Computed values

Si substituting for Ir at the Σ3 (111)[1-10] symmetric tilt grain boundary in IrAl with the CsCl structure, substitutional at the most compressed Ir site, one solute per 0.62 nm²; r2SCAN (remark: not checked against measurements; the solute relaxes over 1 Å off that site); solute segregation energy, referenced to a substitutional site in bulk IrAl (negative values favour segregation): -1.27 eV